DFT results

Compound & Space group & Method & Result \\
\hline
Ba₆ON₂F₃ & C2/m, #12 & r2SCAN & absorptive part of the interband relative permittivity at 3 eV 1.8; absorptive part of the interband relative permittivity at 5 eV 4.0 \\
TlPt₄Sr & F4̄3m, #216 & r2SCAN & absorptive part of the interband relative permittivity at 3 eV 22; absorptive part of the interband relative permittivity at 5 eV 6.4 \\
In₆Ba & Cmcm, #63 & r2SCAN & absorptive part of the interband relative permittivity at 0.5 eV 49; absorptive part of the interband relative permittivity at 0.75 eV 49; absorptive part of the interband relative permittivity at 1 eV 57; absorptive part of the interband relative permittivity at 1.25 eV 47; absorptive part of the interband relative permittivity at 1.5 eV 37; absorptive part of the interband relative permittivity at 2 eV 30 \\
ordered Hf₀.₅Ti₀.₅Rh₂Zn & P4/mmm, #123 & r2SCAN & absorptive part of the interband relative permittivity at 3 eV 20; absorptive part of the interband relative permittivity at 5 eV 11 \\
Ga₂PtLaGe & I4mm, #107 & r2SCAN & absorptive part of the interband relative permittivity at 3 eV 15; absorptive part of the interband relative permittivity at 5 eV 8.4 \\
Ru₅TaY₂B₂ & P4/mbm, #127 & r2SCAN & absorptive part of the interband relative permittivity at 0.5 eV 74; absorptive part of the interband relative permittivity at 0.75 eV 46; absorptive part of the interband relative permittivity at 1 eV 27; absorptive part of the interband relative permittivity at 1.25 eV 16; absorptive part of the interband relative permittivity at 1.5 eV 15; absorptive part of the interband relative permittivity at 2 eV 16 \\
Al₉Ir₂Ba & P6/mmm, #191 & r2SCAN & absorptive part of the interband relative permittivity at 0.5 eV 4.1; absorptive part of the interband relative permittivity at 0.75 eV 4.8; absorptive part of the interband relative permittivity at 1 eV 12; absorptive part of the interband relative permittivity at 1.25 eV 16; absorptive part of the interband relative permittivity at 1.5 eV 17; absorptive part of the interband relative permittivity at 2 eV 31 \\
Be₅Pd & F4̄3m, #216 & r2SCAN & absorptive part of the interband relative permittivity at 3 eV 12; absorptive part of the interband relative permittivity at 5 eV 10 \\
Pt₂NiSc₃ & P3̄m1, #164 & r2SCAN & absorptive part of the interband relative permittivity at 0.5 eV 41; absorptive part of the interband relative permittivity at 0.75 eV 19; absorptive part of the interband relative permittivity at 1 eV 13; absorptive part of the interband relative permittivity at 1.25 eV 7.4; absorptive part of the interband relative permittivity at 1.5 eV 7.8; absorptive part of the interband relative permittivity at 2 eV 6.5 \\
Y2Pt3AgAl4 & P-4m2 & r2SCAN & absorptive part of the interband relative permittivity at 0.5 eV 103; absorptive part of the interband relative permittivity at 0.75 eV 54; absorptive part of the interband relative permittivity at 1 eV 36; absorptive part of the interband relative permittivity at 1.25 eV 24; absorptive part of the interband relative permittivity at 1.5 eV 19; absorptive part of the interband relative permittivity at 2 eV 12 \\
In₃Ni₂Ca & Cmcm, #63 & r2SCAN & absorptive part of the interband relative permittivity at 3 eV 17; absorptive part of the interband relative permittivity at 5 eV 7.0 \\
Pd2CuAg & R3m & r2SCAN & absorptive part of the interband relative permittivity at 0.5 eV 29; absorptive part of the interband relative permittivity at 0.75 eV 29; absorptive part of the interband relative permittivity at 1 eV 26; absorptive part of the interband relative permittivity at 1.25 eV 23; absorptive part of the interband relative permittivity at 1.5 eV 21; absorptive part of the interband relative permittivity at 2 eV 16 \\
Sc3IrAg2 & Cmmm & r2SCAN & absorptive part of the interband relative permittivity at 3 eV 8.6; absorptive part of the interband relative permittivity at 5 eV 7.9 \\
Ga₃Ag₅Sr₂ & P4̄m2, #115 & r2SCAN & absorptive part of the interband relative permittivity at 0.5 eV 68; absorptive part of the interband relative permittivity at 0.75 eV 65; absorptive part of the interband relative permittivity at 1 eV 41; absorptive part of the interband relative permittivity at 1.25 eV 26; absorptive part of the interband relative permittivity at 1.5 eV 22; absorptive part of the interband relative permittivity at 2 eV 18 \\
Pd₂IrCa₈ & C2/m, #12 & r2SCAN & absorptive part of the interband relative permittivity at 0.5 eV 55; absorptive part of the interband relative permittivity at 0.75 eV 39; absorptive part of the interband relative permittivity at 1 eV 26; absorptive part of the interband relative permittivity at 1.25 eV 22; absorptive part of the interband relative permittivity at 1.5 eV 18; absorptive part of the interband relative permittivity at 2 eV 8.8 \\
CaGe₃ & R3̄m, #166 & r2SCAN & absorptive part of the interband relative permittivity at 0.5 eV 138; absorptive part of the interband relative permittivity at 0.75 eV 79; absorptive part of the interband relative permittivity at 1 eV 51; absorptive part of the interband relative permittivity at 1.25 eV 36; absorptive part of the interband relative permittivity at 1.5 eV 31; absorptive part of the interband relative permittivity at 2 eV 21 \\
Rh₂Co₃ & C2/m, #12 & r2SCAN & absorptive part of the interband relative permittivity at 3 eV 17; absorptive part of the interband relative permittivity at 5 eV 5.7 \\
BaAg₂Cs₃Br₉ & P3̄m1, #164 & r²SCAN+rVV10 & absorptive part of the interband relative permittivity at 0.5 eV 21; absorptive part of the interband relative permittivity at 0.75 eV 11; absorptive part of the interband relative permittivity at 1 eV 3.9; absorptive part of the interband relative permittivity at 1.25 eV 1.4; absorptive part of the interband relative permittivity at 1.5 eV 1.6; absorptive part of the interband relative permittivity at 2 eV 2.0 \\
MoWV₃ & C2/m, #12 & r2SCAN & absorptive part of the interband relative permittivity at 0.5 eV 111; absorptive part of the interband relative permittivity at 0.75 eV 49; absorptive part of the interband relative permittivity at 1 eV 33; absorptive part of the interband relative permittivity at 1.25 eV 28; absorptive part of the interband relative permittivity at 1.5 eV 29; absorptive part of the interband relative permittivity at 2 eV 27 \\
Al₂PdCr & P4/mmm, #123 & r2SCAN & absorptive part of the interband relative permittivity at 0.5 eV 39; absorptive part of the interband relative permittivity at 0.75 eV 25; absorptive part of the interband relative permittivity at 1 eV 17; absorptive part of the interband relative permittivity at 1.25 eV 15; absorptive part of the interband relative permittivity at 1.5 eV 16; absorptive part of the interband relative permittivity at 2 eV 16 \\
InCu₅Sc₁₂ & Immm, #71 & r2SCAN & absorptive part of the interband relative permittivity at 0.5 eV 61; absorptive part of the interband relative permittivity at 0.75 eV 56; absorptive part of the interband relative permittivity at 1 eV 40; absorptive part of the interband relative permittivity at 1.25 eV 33; absorptive part of the interband relative permittivity at 1.5 eV 28; absorptive part of the interband relative permittivity at 2 eV 14 \\
SnAu₅Si & P4/mmm, #123 & r2SCAN & absorptive part of the interband relative permittivity at 3 eV 11; absorptive part of the interband relative permittivity at 5 eV 5.2 \\
GeSe₂F₅ & C2/m, #12 & r²SCAN+rVV10 & absorptive part of the interband relative permittivity at 0.5 eV 0.00; absorptive part of the interband relative permittivity at 0.75 eV 0.00; absorptive part of the interband relative permittivity at 1 eV 0.00; absorptive part of the interband relative permittivity at 1.25 eV 0.00; absorptive part of the interband relative permittivity at 1.5 eV 0.00; absorptive part of the interband relative permittivity at 2 eV 0.54 \\
ZnCdY & P6̄2m, #189 & r2SCAN & absorptive part of the interband relative permittivity at 3 eV 8.8; absorptive part of the interband relative permittivity at 5 eV 6.4 \\